[r²SCAN ΔSCF on HSE06 geometries] SiO₂/Si(111), Si atom (bonded to 1 H at 1.70 Å and 4 Si at 2.33 to 2.53 Å; bonded to the added H; 7.9 Å into the Si from the interface) at interstitial H (charge -1; 8.5 Å into the Si from the interface) in a stack (remark: atoms' shifts narrowly missed their lab check; one small model of the interface; the frozen core made Si's shifts 12% too large in test molecules): core-level Si 2p binding-energy shift (relative to the mean line inside the Si without the defect) = -0.52 eV
[PBEsol ΔSCF on HSE06 geometries] SiO₂ film on (11̄00)-oriented 4H-SiC, Si atom (bonded to 3 O at 1.66 to 1.71 Å and 1 Si at 2.48 Å; 1.3 Å from the defect's centre; 5.4 Å into the amorphous SiO2 from the interface) at an O vacancy (charge 0; 5.4 Å into the amorphous SiO2 from the interface) in a stack (remark: atoms' shifts narrowly missed their lab check; one small model of the interface; the frozen core made Si's shifts 12% too large in test molecules; includes this model's interface dipole): core-level Si 2p binding-energy shift (relative to the mean line inside the 4H-SiC without the defect) = 2.38 eV, initial-state part of the Si 2p shift (relative to the mean line inside the 4H-SiC without the defect) = 1.38 eV, final-state (screening) part of the Si 2p shift (relative to the mean line inside the 4H-SiC without the defect) = 1.00 eV